Calculated properties

compound	space group	system	functional	remark	result
rhombohedral Sc2Pd4ZnIn (10-10)	R-3m	film thickness 5.2 Å	r2SCAN meta-GGA	-	N(E) within ~0.2 eV of E_F 0.452 states/eV per atom
tetragonal Mg4YPt5	P4/mmm	-	MACE-MPA-0 (machine-learned potential)	without LO-TO splitting	ω_max(Γ) 318 cm-1
tetragonal Ta2Nb2Mn (101)	I4/mmm	film thickness 12.4 Å	r2SCAN+rVV10	-	work function 3.55 eV
Ba2TiFeO6	Fm-3m	neutral Ti vacancy, 40-atom cell	DFT (PBEsol)	doubtful: the cells may be in different spin or electronic states, so their differences needn't come from the stated change	total magnetization of the cell 11.43 μ_B; largest local spin magnetic moment μ_spin 2.062 μ_B
Sc4RhCo2Zn	R-3m	Ir substituting for Co, 12.5% Ir	r2SCAN meta-GGA	-	N(E) within ~0.4 eV of E_F 0.558 states/eV per atom; spin polarization ratio near the Fermi energy -1.55 %; total magnetization of the cell 3.371 μ_B; largest local spin magnetic moment μ_spin 1.420 μ_B
orthorhombic Al4P3As	Pmm2	Pb atom occupying an Al lattice site (Pb_Al) (next to 4 P), on 1 of 16 sublattice sites	r2SCAN+rVV10	-	total magnetization of the cell 0.958 μ_B; largest local spin magnetic moment μ_spin 0.112 μ_B
monoclinic Mg6STe3Se2	C2/m	-	r2SCAN meta-GGA	-	ΔE_f -1.21 eV/atom
tetragonal strontium orthostannate	P42/ncm	P atom occupying an O lattice site (P_O) (site 2 of 3), on 1 of 16 sublattice sites	DFT (PBEsol)	doubtful: the moment doesn't fit the electron count, so bands are partly filled on this k-mesh	total magnetization of the cell 0.750 μ_B; largest local spin magnetic moment μ_spin 0.323 μ_B
orthorhombic Ga3AlP2As2	Cmm2	neutral Al-on-As antisite (Al_As), pure-element reservoirs, 32-atom supercell	mBEEF	doubtful: it includes the strain energy of another functional's geometry	ΔE_f 3.45 eV
orthorhombic CoNiSi	Pnma	Mg atom occupying a Si lattice site (Mg_Si), on 1 of 8 sublattice sites	HSE12	-	spin polarization ratio near the Fermi energy 1.87 %
orthorhombic PbTe2 (001)	Pnnm	film thickness 9.5 Å	BEEF-vdW	doubtful: it includes the strain energy of another functional's geometry	E_surf 0.21 J/m²
V4Pd4AgAu3	C2	-	PET-OMat-S (machine-learned potential)	-	ΔE_f -0.12 eV/atom